Simulation summary

amorphous InGaZnO4 (cooled at 3 K/ps), O atom (bonded to 2 In and 2 Zn; 3.61 Å from the defect) at interstitial H (charge +1; as a hydroxyl; nearest metals Ga at 2.4 Å, In at 2.6 Å, Zn at 2.7 Å, Zn at 2.7 Å and Ga at 2.9 Å) by HSE06 on r²SCAN geometries (remark: such values missed their lab check; a learned potential made the glass) → nuclear quadrupole coupling constant C_Q of ¹⁷O -3.07 MHz